Computed values

MS-B86bl gives a nanosheet of AuSb2S2 (#11) (1-layer) (remark: doubtful: it includes the strain energy of another functional's geometry) an E_form of 0.0 eV/atom.

HSE06 predicts that ScCuSe2 (#10) (remark: doubtful: it includes the strain energy of another functional's geometry) has an E_form of -1.3 eV/atom.

SOGGA predicts that SrPtIn (#189) (remark: doubtful: it includes the strain energy of another functional's geometry) has an E_form of -0.7 eV/atom.

PBEsol gives NbRhCuIn (F-43m) an E_form of -0.2 eV/atom.

r2SCAN gives Rb2TeSe2 (#36) an E_form of -1.0 eV/atom.

SCAN+rVV10 predicts that MgZn2SnSe4 (#121) has an E_form of -0.7 eV/atom.

r2SCAN gives Fe2PdNi6 (#12) (remark: doubtful: it includes the strain energy of another functional's geometry) an E_form of -0.1 eV/atom.

PBEsol gives Y2Te3 (#70) an E_form of -1.4 eV/atom.

r2SCAN predicts that Ti3TaCoAl5 (#99) has an E_form of -0.4 eV/atom.

r2SCAN gives MgTiZn2 (#225) an E_form of -0.1 eV/atom.

r2SCAN gives Hf3ZrIr4Sb4 (#111) an E_form of -0.8 eV/atom.

PBEsol predicts that Ca3AuSn3Ge2 (#189) has an E_form of -0.6 eV/atom.

LDA predicts that ScGeSe (#129) has an E_form of -1.2 eV/atom.

PBEsol gives Ti3Au3Zn3Al2Ga (P-1) an E_form of -0.4 eV/atom.

rSCAN gives GeSc2Te4 (#119) (remark: doubtful: it includes the strain energy of another functional's geometry) an E_form of -0.9 eV/atom.

PBEsol gives SrY4In5 (#123) an E_form of -0.5 eV/atom.

r2SCAN+SOC gives Ba2CdSb2 (#36) (remark: doubtful: it includes the strain energy of another functional's geometry) an E_form of -1.1 eV/atom.

Measurements on FeF2 (P42/mnm) find a formation enthalpy of -711.3 kJ/mol (298 K). HSE06 gives FeF2 (#60) (remark: not the ground state; doubtful: it includes the strain energy of another functional's geometry) an E_form of -2.5 eV/atom.

MACE-MPA-0 (machine-learned potential) predicts that Ni3PdGe4 (#9) has an E_form of -0.3 eV/atom.

r2SCAN gives V4W5 (#12) an E_form of -0.1 eV/atom.

r2SCAN predicts that ordered Al0.75In0.25O (#38) has an E_form of -2.4 eV/atom.

PBEsol predicts that Nb4C5 (#87) has an E_form of -0.1 eV/atom.

TM predicts that Hf2Se3 (#148) (remark: doubtful: it includes the strain energy of another functional's geometry) has an E_form of -1.3 eV/atom.

r2SCAN+D3(BJ) predicts that a nanosheet of HfSn2S3Se3 (#146) (1-layer) has an E_form of -0.8 eV/atom.

mBEEF gives ZrHf2S (#63) an E_form of -0.8 eV/atom.

PBEsol gives SrPb3TiVO8 (#38) an E_form of -2.1 eV/atom.

r2SCAN+rVV10 predicts that SrCa2Zn3 (#123) has an E_form of -0.2 eV/atom.

r2SCAN+rVV10 gives Na2BiInSe4 (#10) an E_form of -0.9 eV/atom.

PBEsol gives PbVAsO6 (P312) an E_form of -1.7 eV/atom.

MACE-MPA-0 (machine-learned potential) gives Nb3Co (#223) an E_form of 0.0 eV/atom.

PBEsol gives CsFe2SbP (#63) an E_form of -0.3 eV/atom.

optB88-vdW predicts that a sheet of TaW4S8Se2 (Cm) (1 layer) (remark: doubtful: it includes the strain energy of another functional's geometry) has an E_form of -0.9 eV/atom.